## AsH3 adsorbed at the bare TiN(111) surface terminated by Ti atoms, coverage 1.08 per nm², intact
RPBE results
remark: the slab's magnetism is unchecked; at best metastable, as a reacted form is lower in r2SCAN+rVV10
shortest bond from adsorbate As to surface Ti: 2.67 Å